Simulation summary

yttrium-doped wurtzite AlN (8.33% of cation sites), (0001) film, +2% biaxial strain, one Al44Y4N48 SQS, single-domain by DFT-LDA (remark: not checked against measurements) => piezoelectric stress constant e33 2.31 C m⁻², piezoelectric stress constant e31 -0.62 C m⁻², piezoelectric stress constant e15 -0.24 C m⁻², e31,f -1.63 C m⁻²
(Mg, Hf)-codoped w-AlN with Mg on 16.7% and Hf on 16.7% of cation sites, (0001) film, -2% biaxial strain, one Al32Mg8Hf8N48 SQS, single-domain by r²SCAN (remark: not checked against measurements) => piezoelectric stress constant e33 1.69 C m⁻², piezoelectric stress constant e31 -0.72 C m⁻², piezoelectric stress constant e15 -0.43 C m⁻², e31,f -1.43 C m⁻²
cation-codoped polar orthorhombic ZrO2 containing La (6.25% of cation sites) and Nb (6.25% of cation sites), biaxially strained (0%) (001) film, one Zr28La2Nb2O64 special quasi-random supercell, monodomain state, direction 1 the long axis and direction 3 the polar axis, with P measured from fluorite by DFT-LDA (remark: not checked against measurements) => piezoelectric stress constant e33 -2.04 C m⁻², piezoelectric stress constant e31 -1.41 C m⁻², piezoelectric stress constant e32 -1.67 C m⁻², piezoelectric stress constant e15 -0.18 C m⁻², piezoelectric stress constant e24 0.87 C m⁻²
(Ca, Ti)-codoped w-AlN with Ca on 12.5% and Ti on 12.5% of cation sites, zero pressure, one Al36Ca6Ti6N48 SQS, single-domain state by DFT-LDA (remark: not checked against measurements) => piezoelectric stress constant e33 1.88 C m⁻², piezoelectric stress constant e31 -0.60 C m⁻², piezoelectric stress constant e15 -0.33 C m⁻², e31,f -1.52 C m⁻²
polar orthorhombic (Pca21) HfO2 with Sc on 6.25% of the cation sites and compensating vacancies on 1.56% of the O sites, (001) film at 0% biaxial strain, one quasi-random Hf30Sc2O63 cell, single domain, axis 1 the long one and 3 along the polarization as counted from fluorite by r²SCAN (remark: not checked against measurements) => piezoelectric stress constant e33 -1.13 C m⁻², piezoelectric stress constant e31 -1.61 C m⁻², piezoelectric stress constant e32 -1.34 C m⁻², piezoelectric stress constant e15 -0.26 C m⁻², piezoelectric stress constant e24 0.60 C m⁻²
Hf,C-codoped wurtzite AlN with 8.33% of the cation sites occupied by Hf and 8.33% of the anion sites by C, zero pressure, one Al44Hf4C4N44 SQS, single-domain state by DFT-LDA (remark: not checked against measurements) => piezoelectric stress constant e33 2.30 C m⁻², piezoelectric stress constant e31 -0.77 C m⁻², piezoelectric stress constant e15 -0.28 C m⁻², e31,f -1.57 C m⁻²
W-doped polar orthorhombic (Pca2_1) HfO2 with W on 12.5% of the cation sites and compensating vacancies on 6.25% of the cation sites, 0 GPa, Hf26W4O64 quasirandom supercell, single configuration, single domain, 1-axis on the long axis, 3-axis on the polarization vector as defined from cubic fluorite by r²SCAN (remark: not checked against measurements) => piezoelectric stress constant e33 -1.64 C m⁻², piezoelectric stress constant e31 -3.09 C m⁻², piezoelectric stress constant e32 -1.99 C m⁻², piezoelectric stress constant e15 -0.73 C m⁻², piezoelectric stress constant e24 0.36 C m⁻²
wurtzite ZnO with Mg on 33.3% of the cation sites, (0001) film at -1% biaxial strain, one quasi-random Zn32Mg16O48 cell, single domain by r²SCAN (remark: not checked against measurements) => piezoelectric stress constant e33 1.23 C m⁻², piezoelectric stress constant e31 -0.68 C m⁻², piezoelectric stress constant e15 -0.51 C m⁻², e31,f -1.29 C m⁻²
wurtzite AlN with a Sc cation site fraction of 25% and every dopant column along c fully occupied, fully relaxed Al36Sc12N48 supercell, single-domain by r2SCAN+rVV10 => piezoelectric stress constant e33 2.21 C m⁻², piezoelectric stress constant e31 -0.72 C m⁻², piezoelectric stress constant e15 -0.28 C m⁻², e31,f -1.79 C m⁻²
wurtzite AlN with Be on 16.7% of the cation sites and Si on 16.7% of the cation sites, stress-free, one quasi-random Al32Be8Si8N48 cell, single domain by r2SCAN+rVV10 (remark: not checked against measurements) => piezoelectric stress constant e33 1.27 C m⁻², piezoelectric stress constant e31 -0.39 C m⁻², piezoelectric stress constant e15 -0.19 C m⁻², e31,f -0.73 C m⁻²
polar orthorhombic ZrO2 (space group 29) with cation-site Sr at 6.25% and compensating O vacancies on 3.12% of the O sublattice, biaxially strained (-2%) (001) film, one Zr30Sr2O62 special quasi-random supercell, monodomain state, direction 1 the long axis and direction 3 the polar axis, with P measured from fluorite by GGA-PBEsol (remark: not checked against measurements; functionals disagree widely) => piezoelectric stress constant e33 -1.01 C m⁻²
gadolinium-doped wurtzite Al0.75Sc0.25N (16.7% of cation sites), zero pressure, one Al28Sc12Gd8N48 SQS, single-domain state by GGA-PBEsol (remark: not checked against measurements) => piezoelectric stress constant e33 2.52 C m⁻², piezoelectric stress constant e31 -0.74 C m⁻², piezoelectric stress constant e15 -0.33 C m⁻², e31,f -2.46 C m⁻²
wurtzite AlN with Y on 25% of the cation sites, stress-free, one quasi-random Al36Y12N48 cell, single domain by r²SCAN (remark: not checked against measurements) => piezoelectric stress constant e33 1.86 C m⁻², piezoelectric stress constant e31 -0.75 C m⁻², piezoelectric stress constant e15 -0.40 C m⁻², e31,f -1.58 C m⁻²
O-doped wurtzite Al0.75Sc0.25N with O on 6.25% of anion sites and charge-compensating vacancies on 2.08% of cation sites, (0001) film, +1% biaxial strain, one Al35Sc12N45O3 SQS, single-domain by r²SCAN (remark: not checked against measurements) => piezoelectric stress constant e33 2.22 C m⁻², piezoelectric stress constant e31 -0.59 C m⁻², piezoelectric stress constant e15 -0.19 C m⁻², e31,f -1.71 C m⁻²
polar orthorhombic (Pca21) HfO2 with Mn on 3.12% of the cation sites and compensating vacancies on 1.56% of the O sites, stress-free, one quasi-random Hf31MnO63 cell, single domain, axis 1 the long one and 3 along the polarization as counted from fluorite by r²SCAN (remark: not checked against measurements) => piezoelectric stress constant e33 -1.15 C m⁻², piezoelectric stress constant e31 -1.69 C m⁻², piezoelectric stress constant e32 -1.42 C m⁻², piezoelectric stress constant e15 -0.27 C m⁻², piezoelectric stress constant e24 0.59 C m⁻²
wurtzite GaN with B on 4.17% of the cation sites, (0001) film at +2% biaxial strain, one quasi-random Ga46B2N48 cell, single domain by DFT-LDA (remark: not checked against measurements) => piezoelectric stress constant e33 1.02 C m⁻², piezoelectric stress constant e31 -0.26 C m⁻², piezoelectric stress constant e15 -0.19 C m⁻², e31,f -0.51 C m⁻²
polar orthorhombic Hf0.5Zr0.5O2 (space group 29) with cation-site Y at 6.25% and compensating O vacancies on 1.56% of the O sublattice, biaxially strained (-1%) (001) film, one Hf15Zr15Y2O63 special quasi-random supercell, monodomain state, direction 1 the long axis and direction 3 the polar axis, with P measured from fluorite by r2SCAN+rVV10 (remark: not checked against measurements) => piezoelectric stress constant e33 -1.16 C m⁻², piezoelectric stress constant e31 -0.88 C m⁻², piezoelectric stress constant e32 -1.59 C m⁻², piezoelectric stress constant e15 -0.08 C m⁻², piezoelectric stress constant e24 0.72 C m⁻²
Al,Si-codoped polar orthorhombic (Pca2_1) Hf0.5Zr0.5O2 with Al on 6.25% and Si on 3.12% of the cation sites and compensating vacancies on 1.56% of the O sites, 0 GPa, Zr15Hf14Al2SiO63 quasirandom supercell, single configuration, single domain, 1-axis on the long axis, 3-axis on the polarization vector as defined from cubic fluorite by DFT-LDA (remark: not checked against measurements) => piezoelectric stress constant e33 -1.46 C m⁻², piezoelectric stress constant e31 -1.24 C m⁻², piezoelectric stress constant e32 -1.60 C m⁻², piezoelectric stress constant e15 -0.35 C m⁻², piezoelectric stress constant e24 0.92 C m⁻²
wurtzite GaN with Lu on 16.7% of the cation sites, stress-free, one quasi-random Ga40Lu8N48 cell, single domain by GGA-PBEsol (remark: not checked against measurements) => piezoelectric stress constant e33 1.21 C m⁻², piezoelectric stress constant e31 -0.50 C m⁻², piezoelectric stress constant e15 -0.29 C m⁻², e31,f -0.97 C m⁻²
polar orthorhombic (Pca21) HfO2 with Pb on 9.38% of the cation sites and compensating vacancies on 4.69% of the O sites, stress-free, one quasi-random Hf29Pb3O61 cell, single domain, axis 1 the long one and 3 along the polarization as counted from fluorite by DFT-LDA (remark: not checked against measurements) => piezoelectric stress constant e33 -1.56 C m⁻², piezoelectric stress constant e31 -1.52 C m⁻², piezoelectric stress constant e32 -1.95 C m⁻², piezoelectric stress constant e15 -0.20 C m⁻², piezoelectric stress constant e24 0.59 C m⁻²
polar orthorhombic Hf0.5Zr0.5O2 (space group 29) with cation-site La at 6.25% and compensating O vacancies on 1.56% of the O sublattice, 0 GPa, Hf15Zr15La2O63 quasirandom supercell, single configuration, single domain, 1-axis on the long axis, 3-axis on the polarization vector as defined from cubic fluorite by r²SCAN (remark: not checked against measurements) => piezoelectric stress constant e33 -1.38 C m⁻², piezoelectric stress constant e31 -1.87 C m⁻², piezoelectric stress constant e32 -1.73 C m⁻², piezoelectric stress constant e15 -0.38 C m⁻², piezoelectric stress constant e24 0.61 C m⁻²
polar orthorhombic (Pca21) Hf0.5Zr0.5O2 with B on 6.25% of the cation sites and compensating vacancies on 1.56% of the O sites, stress-free, one quasi-random Hf15Zr15B2O63 cell, single domain, axis 1 the long one and 3 along the polarization as counted from fluorite by HSE (remark: not checked against measurements) => piezoelectric stress constant e33 -1.21 C m⁻², piezoelectric stress constant e31 -1.41 C m⁻², piezoelectric stress constant e32 -1.23 C m⁻², piezoelectric stress constant e15 -0.13 C m⁻², piezoelectric stress constant e24 0.47 C m⁻²
polar orthorhombic (Pca21) HfO2, (011) film at -3% biaxial strain, single domain, axis 1 the long one and 3 along the polarization as counted from fluorite by DFT-LDA (remark: not checked against measurements) => piezoelectric stress constant e33 -1.79 C m⁻², piezoelectric stress constant e31 -0.69 C m⁻², piezoelectric stress constant e32 -1.20 C m⁻², piezoelectric stress constant e15 0.08 C m⁻², piezoelectric stress constant e24 0.99 C m⁻²
polar orthorhombic Hf0.5Zr0.5O2 (space group 29) with cation-site Al at 6.25% and compensating O vacancies on 1.56% of the O sublattice, biaxially strained (+1%) (001) film, one Hf15Zr15Al2O63 special quasi-random supercell, monodomain state, direction 1 the long axis and direction 3 the polar axis, with P measured from fluorite by DFT-LDA (remark: not checked against measurements) => piezoelectric stress constant e33 -1.80 C m⁻², piezoelectric stress constant e31 -1.76 C m⁻², piezoelectric stress constant e32 -1.69 C m⁻², piezoelectric stress constant e15 -0.37 C m⁻², piezoelectric stress constant e24 0.93 C m⁻²
polar orthorhombic (Pca21) HfO2 with Ce on 18.8% of the cation sites, 0 GPa, Hf26Ce6O64 quasirandom supercell, single configuration, single domain, 1-axis on the long axis, 3-axis on the polarization vector as defined from cubic fluorite by r2SCAN+rVV10 (remark: not checked against measurements) => piezoelectric stress constant e33 -1.54 C m⁻², piezoelectric stress constant e31 -1.27 C m⁻², piezoelectric stress constant e32 -1.37 C m⁻², piezoelectric stress constant e15 -0.12 C m⁻², piezoelectric stress constant e24 0.65 C m⁻²
(Ca, Ta)-codoped w-GaN with Ca on 25% and Ta on 12.5% of cation sites, zero pressure, one Ga30Ca12Ta6N48 SQS, single-domain state by GGA-PBEsol (remark: not checked against measurements; functionals disagree widely) => piezoelectric stress constant e33 0.43 C m⁻²
polar orthorhombic ZrO2 (space group 29) with cation-site Ga at 6.25% and compensating O vacancies on 1.56% of the O sublattice, biaxially strained (-1%) (111) film, one Zr30Ga2O63 special quasi-random supercell, monodomain state, direction 1 the long axis and direction 3 the polar axis, with P measured from fluorite by DFT-LDA (remark: not checked against measurements; the polar phase is strongly distorted; functionals disagree widely) => piezoelectric stress constant e33 -1.89 C m⁻²
polar o-phase (Pca21) Hf0.5Zr0.5O2 containing uncompensated O vacancies at a site concentration of 1.56%, biaxially strained (+2%) (111) film, one Hf16Zr16O63 special quasi-random supercell, monodomain state, direction 1 the long axis and direction 3 the polar axis, with P measured from fluorite by r²SCAN (remark: not checked against measurements) => piezoelectric stress constant e33 -1.59 C m⁻², piezoelectric stress constant e31 -2.82 C m⁻², piezoelectric stress constant e32 -1.88 C m⁻², piezoelectric stress constant e15 -0.46 C m⁻², piezoelectric stress constant e24 0.67 C m⁻²
polar orthorhombic ZrO2 (space group 29) with cation-site Sc at 6.25% and compensating O vacancies on 1.56% of the O sublattice, biaxially strained (0%) (111) film, one Zr30Sc2O63 special quasi-random supercell, monodomain state, direction 1 the long axis and direction 3 the polar axis, with P measured from fluorite by DFT-LDA (remark: not checked against measurements) => piezoelectric stress constant e33 -1.49 C m⁻², piezoelectric stress constant e31 -0.86 C m⁻², piezoelectric stress constant e32 -1.57 C m⁻², piezoelectric stress constant e15 -0.12 C m⁻², piezoelectric stress constant e24 0.79 C m⁻²
polar orthorhombic HfO2 (space group 29) with cation-site La at 6.25% and compensating O vacancies on 1.56% of the O sublattice, biaxially strained (+2%) (001) film, one Hf30La2O63 special quasi-random supercell, monodomain state, direction 1 the long axis and direction 3 the polar axis, with P measured from fluorite by r2SCAN+rVV10 (remark: not checked against measurements) => piezoelectric stress constant e33 -2.12 C m⁻², piezoelectric stress constant e31 -3.12 C m⁻², piezoelectric stress constant e32 -1.95 C m⁻², piezoelectric stress constant e15 -0.72 C m⁻², piezoelectric stress constant e24 0.33 C m⁻²
cadmium-doped wurtzite ZnO (25% of cation sites), zero pressure, one Zn36Cd12O48 SQS, single-domain state by GGA-PBEsol (remark: not checked against measurements; the gap is narrow, which makes responses unsure) => piezoelectric stress constant e33 1.36 C m⁻², piezoelectric stress constant e31 -0.65 C m⁻², piezoelectric stress constant e15 -0.51 C m⁻², e31,f -1.44 C m⁻²
(Sr, Hf)-codoped w-GaN with Sr on 12.5% and Hf on 12.5% of cation sites, zero pressure, one Ga36Sr6Hf6N48 SQS, single-domain state by HSE (remark: not checked against measurements) => piezoelectric stress constant e33 0.92 C m⁻², piezoelectric stress constant e31 -0.40 C m⁻², piezoelectric stress constant e15 -0.27 C m⁻², e31,f -0.76 C m⁻²